Calculated properties

Calculations on YRhO3 (space group R-3c) with HSE yield a computed minimum vertical gap between the valence and conduction bands of 2.70 eV.

Calculations on Co2BeSi (space group Fm-3m) with r²SCAN yield a volume per atom of 9 Å3/atom.

With HSE, we obtain for LiGaSnO4 (space group P4122) a computed bandgap of 4.1 eV.

With our DFT code (r2SCAN), we obtain for GaAs with 40% AlAs, doped with 10^19 cm⁻³ Be, grown at 650 °C with anion share 0.3 a log10 hole carrier concentration (cm-3) of 19.00, a thermal ionisation energy of the acceptor of 0.0352 eV and a solute supersaturation Δμ of -0.133 eV.

Calculations on a 0.95-micrometre layer of Al₃GaSb₄ containing 1 × 10¹⁵ dopant atoms per cubic centimetre with GGA-PBEsol yield a formation enthalpy from the binaries of 3.1 meV atom⁻¹.

Calculations on NaYTiO4 (space group P-421m) with an optimally tuned hybrid with spin-orbit coupling yield a computed bandgap of 5.0 eV.

Calculations on a (111)-oriented surface of ZrIr₅Al₂ (space group P4/mmm) with r²SCAN yield a surface energy γ of 2.8 J/m².

With our DFT code (PBEsol), we obtain for Si: silicon with 3 B, 1 N and 1 H added, and 3 Si removed, in charge state −2, structure 94d7e6 an E − E_initial of -1.75 eV.

With VASP (HSE06), we obtain for the NV⁻ defect with two side carbon atoms in cubic SiC strained by (+2, +0.6, 0)% a D_ZFS of 1732 MHz, a transverse zero-field splitting E of 800 MHz and a Fermi contact interaction for carbon-13 at C1 of 57.2 MHz.

With r²SCAN, we obtain for NiRh2Te4 (space group C2/m) a ΔHf of -0.4 eV per atom.

With r2SCAN+rVV10, we obtain for CdCl2-type CdBr₂ a ΔHf of -1.0 eV per atom. Measurements on CdBr2 (R-3m) find a formation enthalpy of -314.4 kJ/mol (293 K).

With HSE, we obtain for K₂H₂TeO₅ (space group P1̄) a computed minimum vertical gap between the valence and conduction bands of 4.69 eV.

With DD-RSH-CAM with spin-orbit coupling, we obtain for demicheleite-(I) (BiSI) a computed minimum direct energy gap less the fundamental gap with the dielectric-dependent range-separated hybrid DD-RSH-CAM of 0.02 eV.

With r2SCAN+rVV10, we obtain for Pd₆AuBi (space group P4/mmm) a volume per atom of 16 Å3/atom.

Calculations on a (001)-oriented surface of Hf₂Ge₃Sb (space group Cmcm) with PET-MAD, on structures that it relaxed and DFT didn't (remark: on (001), nearest to Hf) yield an activation energy for H₂* dissociation (ML potential energies and geometries) of 0.39 eV, a MLIP transition-state energy for H₂ dissociation on MLIP-relaxed structures of -0.01 eV and a machine-learned force field (MLFF) energy of side-by-side H₂ dissociation products at MLFF-optimized geometries of -1.13 eV.

Calculations on FeGa2 (space group Fddd) with r²SCAN yield a density of 7.92 g/cm³ and an energy of cohesion of 3.46 eV per atom.

Calculations on LiGdPt₂P₂ (space group P3̄m1) with r²SCAN yield a magnetic moment per atom of 0.0 μB per atom.

With r²SCAN, we obtain for ScNi₅ (space group P6/mmm) a magnetic moment per atom of 0.3 μB per atom.

With r2SCAN, for the best-conducting or the mean polarisation, we obtain for Ni12Sn3Te2 (space group I4mm) (wavelength: 633, thickness: 10) (remark: above a zero of ε1 at 0.34 eV that is too damped to count) an Epl of the lowest plasmon mode (best-conducting or average polarization) of 16.92 eV.

Calculations on NiAs-type ScTe (space group P63/mmc) with r2SCAN+rVV10 yield a ΔHf of -1.4 eV per atom.

With r²SCAN, we obtain for the (10-10) surface of RuB2S3 (space group P6322) a surface energy γ of 0.6 J/m².

With RPBE, we obtain for a (001)-oriented surface of La₂NiPd (space group Amm2) a DFT-RPBE N₂ dissociation barrier starting from the gas-phase molecule of 0.00 eV, an activation barrier Ea for N₂(ads) dissociation calculated with the RPBE functional of 0.68 eV, a ΔE_ads of undissociated N₂ at the RPBE level of -0.87 eV and a RPBE energy of N₂ fragments coadsorbed on neighboring sites of -1.74 eV.

With r²SCAN, we obtain for BaNbF6 (space group R-3m) (remark: the magnetic order is undecided) a largest site-resolved magnetic moment of 0.48 Bohr magnetons, a saturation magnetization of 0.10 T and a lowest energy among non-FM spin configurations, referenced to FM of 0.0 meV per magnetic atom.

With r²SCAN, we obtain for a (331)-oriented surface of YRh₂Sb (space group Fm3̄m) a surface energy γ of 1.0 J/m².

With r2SCAN+rVV10, we obtain for ThNI (space group P4/nmm) a computed difference between the minimum direct gap and the fundamental band gap of the freestanding monolayer of 0.09 eV, an isolated-layer ionization energy IE (work function if metallic) of 6.18 eV, a ΔE_vac across an isolated layer of 0.00 eV, a computed band gap shift of the free-standing single layer relative to the bulk of 0.07 eV and a 2D magnetization M2D of a freestanding layer of 0 μB per nm².

Calculations on a (0001)-oriented surface of Ba₂SrPd₂ (space group R3̄) with r²SCAN yield a surface energy γ of 0.5 J/m².

Calculations on a (101̄1)-oriented surface of Pt₃P₂ (space group R3̄m) (another cut of the same face) with r²SCAN yield a surface energy γ of 1.1 J/m².

Calculations on CdTe: CdTe with 1 As and 3 Se added, and 3 Te removed, in charge state +1, structure 1084d6 with r²SCAN yield an E − E_initial of -0.16 eV.

Calculations on SrCa₂Bi₂ (space group P3̄m1) with r²SCAN yield a magnetic moment per atom of 0.0 μB per atom.

With r²SCAN, we obtain for interstitial H in DyGa2Te2 (space group P-3m1) (remark: 4f moments left out) a binding energy of an extra hydrogen atom to the host lattice of 0.12 eV, an effective volume of one added hydrogen atom of 10.2 Å3 and a change in total magnetization of the cell upon insertion of one H atom of 0.00 Bohr magnetons.

Calculations on CuGaSe₂:Be ([Be] = 10^15 cm⁻³, growth temperature 350 °C, anion share 1, Cu share 0.83) with HSE (33% exact exchange) defect energies with mass action yield a log10 hole carrier concentration (cm-3) of 17.62, a log10 of the compensating charge density in cm⁻³ of 12.4 and a solute supersaturation Δμ of -0.619 eV.

With r²SCAN, we obtain for a (111)-oriented surface of SmMg₂Si₂ (space group P4/mmm) a work function φ of 3.9 eV.